Relaxed structures from a DFT study of the reaction HI* → H* + I* on Al-terminated Al3Ta(110) precovered with 6.5 I per nm²

They can include metastable forms and reference structures, such as a clean host or a free molecule. Learned potentials proposed many of the starting structures, and made any amorphous part.

A slab (Al66I9Ta18), relaxed in rev-vdW-DF2 with the first 48 atoms held:
93
Lattice="10.8783 0 0 -2.7196 12.8247 0 0 0 27.5" pbc="T T F"
Al 1.36 2.138 6
Al 4.079 2.138 6
Al 6.799 2.138 6
Al 9.518 2.138 6
Al -1.36 6.412 6
Al 1.36 6.412 6
Al 4.079 6.412 6
Al 6.799 6.412 6
Al -1.36 10.687 6
Al 1.36 10.687 6
Al 4.079 10.687 6
Al 6.799 10.687 6
Al 0 0 7.36
Ta 2.72 0 7.36
Al 5.439 0 7.36
Ta 8.159 0 7.36
Ta 0 4.275 7.36
Al 2.72 4.275 7.36
Ta 5.439 4.275 7.36
Al 8.159 4.275 7.36
Al 0 8.55 7.36
Ta 2.72 8.55 7.36
Al 5.439 8.55 7.36
Ta 8.159 8.55 7.36
Al 1.36 2.138 8.72
Al 4.079 2.138 8.72
Al 6.799 2.138 8.72
Al 9.518 2.138 8.72
Al -1.36 6.412 8.72
Al 1.36 6.412 8.72
Al 4.079 6.412 8.72
Al 6.799 6.412 8.72
Al -1.36 10.687 8.72
Al 1.36 10.687 8.72
Al 4.079 10.687 8.72
Al 6.799 10.687 8.72
Ta 0 0 10.079
Al 2.72 0 10.079
Ta 5.439 0 10.079
Al 8.159 0 10.079
Al 0 4.275 10.079
Ta 2.72 4.275 10.079
Al 5.439 4.275 10.079
Ta 8.159 4.275 10.079
Ta 0 8.55 10.079
Al 2.72 8.55 10.079
Ta 5.439 8.55 10.079
Al 8.159 8.55 10.079
Al 1.361 2.136 11.444
Al 4.086 2.127 11.439
Al 6.801 2.125 11.41
Al 9.516 2.13 11.405
Al -1.36 6.412 11.438
Al 1.354 6.419 11.416
Al 6.804 6.406 11.416
Al -1.358 10.695 11.405
Al 1.357 10.7 11.409
Al 4.072 10.698 11.44
Al 6.797 10.688 11.444
Al 4.079 6.412 11.451
Ta 0.003 4.317 12.719
Ta 5.446 4.282 12.697
Ta 2.711 8.543 12.697
Ta 8.155 8.507 12.719
Ta 2.719 0.007 12.86
Al 8.163 4.318 12.917
Al -0.006 8.505 12.916
Ta 5.439 12.817 12.861
Al 0 -0.001 13.001
Al 5.439 0 12.997
Al 2.729 4.308 13.04
Al 5.428 8.517 13.041
Al 6.698 2.28 14.05
Al 9.639 2.29 14.023
Al -1.481 10.535 14.023
Al 1.458 10.544 14.047
Al 1.386 6.432 14.141
Al 6.772 6.393 14.14
Al 1.373 2.21 14.205
Al 4.067 2.207 14.194
Al 4.079 6.412 14.242
Al 4.089 10.617 14.197
Al 6.784 10.613 14.204
Al -1.359 6.411 14.283
I 8.228 0.934 15.832
I -0.064 11.891 15.832
I 7.85 5.499 16.435
I 0.308 7.319 16.437
I 4.713 2.158 16.723
I 3.453 10.67 16.728
I 0.852 2.423 16.758
I 4.081 6.416 16.82
I 7.312 10.406 16.756
